Computed values

At the HSE06 ΔSCF on r2SCAN+rVV10 geometries level, an N atom (bonded to N and C, and to Al of the surface) of intact adsorbed benzotriazole on amorphous Al2O3 with 7.2 OH groups/nm² (coverage 0.90 per nm²) (remark: not checked against measurements; one small patch, and a learned potential made the glass; the surface is metastable, as it has a lower form) shows a core-level N 1s binding-energy shift (relative to N bonded to N and C in gaseous benzotriazole) of 0.28 eV.

At the PBEsol ΔSCF on r2SCAN+rVV10 geometries level, an N atom (in C6H18N3Si; bonded to 2 C and Si, and to Rh of the surface; one of 2 alike) of reacted SiH(NMe2)3 (split into C6H18N3Si (on Rh) and H (on Rh)) on clean Rh(111) (coverage 1.01 per nm²) (remark: not checked against measurements; other products may be lower) shows a core-level N 1s binding-energy shift (relative to N bonded to 2 C and Si in gaseous SiH(NMe2)3, after adding the adsorbate-free surface's work function) of 0.47 eV.

According to r2SCAN ΔSCF on r2SCAN+rVV10 geometries, an N atom (in C6H19N2Si, which has no bond to the surface; bonded to H, 2 C and Si; donating an H bond to O) of reacted SiMe2(NMe2)2 (turned into C6H19N2Si (with H from the slab, with no bond to the surface)) on TiN(111) with a mixed O/OH termination (O:OH = 2:1) filling all sites of the next N layer (coverage 1.08 per nm²) (remark: not checked against measurements; an idealized termination; other products may be lower; the hole is probably overscreened in this small cell; a charge-transfer final state, so the main line may lie higher) has a core-level N 1s binding-energy shift (relative to N bonded to 2 C and Si in gaseous SiMe2(NMe2)2, after adding the adsorbate-free surface's work function) of 1.93 eV and a final-state (screening) part of the N 1s shift (relative to N bonded to 2 C and Si in gaseous SiMe2(NMe2)2, after adding the adsorbate-free surface's work function) of -1.38 eV.

At the r2SCAN ΔSCF on HSE06 geometries level, an N atom (bonded to 1 H at 1.00 Å, 1 Al at 1.91 Å and 2 Ga at 1.97 Å; bonded to the added H; 6.4 Å into the Al0.25Ga0.75N from the interface at the Ga face (0001) of GaN) at interstitial H (charge +1; 5.4 Å into the Al0.25Ga0.75N from the interface at the Ga face (0001) of GaN) in a stack of pseudomorphic Al0.25Ga0.75N/GaN(0001) (remark: atoms' shifts narrowly missed their lab check; one small model of the interface; the alloy is an ordered stand-in) shows a core-level N 1s binding-energy shift (relative to the same atom without the defect) of 1.30 eV.

At the HSE06 ΔSCF on r2SCAN+rVV10 geometries level, an N atom (in C7H12HfNO; bonded to 2 C and Hf, and to Zr of the surface) of the adsorbed product of the step O-Hf(C5H5)(NMe2)2* + H2O → O-Hf(C5H5)(NMe2)(OH)* + HNMe2 (earlier: HfCp(NMe2)3 binds at O-H and loses NMe2 as HNMe2) on hydroxylated monoclinic ZrO2(-111), with 4.5 bridging OH per nm² (coverage 0.75 per nm²) (remark: not checked against measurements; the product may have lower forms) shows a core-level N 1s binding-energy shift (relative to N bonded to 2 C and Hf in gaseous HfCp(NMe2)3) of 0.00 eV.

At the PBEsol ΔSCF on r2SCAN+rVV10 geometries level, an N atom (in F2N; bonded to 2 F, and to C of the surface) of reacted NF3 (split into CH3F2N (with CH3 from the slab, with no bond to the surface) and F (on Si)) on α-cristobalite SiO2(101) surface with 4.9 Si-CH3 groups per nm² (coverage 0.61 per nm²) (remark: not checked against measurements; other products may be lower; less sure, as electrons probably drifted into a level that the hole pulls down) shows a core-level N 1s binding-energy shift (relative to N bonded to 3 F in gaseous NF3) of -4.92 eV.

According to r2SCAN ΔSCF, nitrogen-site sulfur in beta-Si3N4 (space group P63/m) (charge +1, on the N site with 3 Si at 1.73 Å, atom: N with 3 Si at 1.69 to 1.74 Å, 2.9 Å from the defect) (remark: such values missed their lab check) has a core-level N 1s binding-energy shift (relative to the same site in the perfect crystal) of 0.66 eV, a core-level N 1s binding-energy shift (relative to the mean over N's sites in the perfect crystal) of 0.76 eV, an initial-state part of the N 1s shift (relative to the same site in the perfect crystal) of 0.68 eV and a final-state (screening) part of the N 1s shift (relative to the same site in the perfect crystal) of -0.02 eV.

According to RPBE ΔSCF on r2SCAN+rVV10 geometries, an N atom (bonded to 2 C and Si, and to Co of the surface) of intact adsorbed SiMe3(NMe2) on bare Co(0001) (coverage 1.19 per nm²) (remark: not checked against measurements) has a core-level N 1s binding-energy shift (relative to N bonded to 2 C and Si in gaseous SiMe3(NMe2), after adding the adsorbate-free surface's work function) of 0.27 eV.

According to HSE06 ΔSCF on r2SCAN geometries, aluminum-site osmium in AlN (charge +1, atom: N with 3 Al at 1.91 Å and 1 Os at 1.96 Å, 2.0 Å from the defect) (remark: such values missed their lab check) has a core-level N 1s binding-energy shift (relative to the perfect crystal) of 1.12 eV.

At the PBEsol ΔSCF on r2SCAN geometries level, nitrogen-site fluorine in GaN (charge 0, atom: N with 4 Ga at 1.91 to 1.97 Å, 3.4 Å from the defect) (remark: such values missed their lab check) shows a core-level N 1s binding-energy shift (relative to the perfect crystal) of 0.23 eV.

At the RPBE ΔSCF on r2SCAN+rVV10 geometries level, an N atom (bonded to 2 H and N, and to Cu of the surface; one of 2 alike) of intact adsorbed N2H4 on clean Cu(111) (coverage 1.14 per nm²) (remark: not checked against measurements) shows a core-level N 1s binding-energy shift (relative to N bonded to 2 H and N in gaseous N2H4, after adding the adsorbate-free surface's work function) of -0.43 eV.

According to HSE06 ΔSCF on r2SCAN geometries, the germanium-nitrogen pair (Ge(Si)–N(Si)) in Si (charge -1, atom: N with 3 Si at 1.83 Å, part of the defect) (remark: such values missed their lab check; one k-point can split like atoms by about 0.3 eV) has a core-level N 1s binding-energy shift (relative to N on Si's site at charge -1) of 0.00 eV.